DFT results

Q: What does r²SCAN+rVV10 give for SnCl4 adsorbed on amorphous HfO2 film surface with an areal OH density of 6.7/nm² (1.19 nm² cell) (remark: one patch of a glass that a learned potential made)?
A: The shortest distance from the molecule's Sn to the surface's O is 2.11 Å, the shortest distance from the molecule's Cl to the surface's Hf is 2.77 Å, the shortest distance from the molecule's Cl to the surface's H is 2.21 Å, the maximum Sn-Cl bond elongation upon adsorption is 8 % and the net QTAIM (Bader) charge of the adsorbed species is -0.17 e.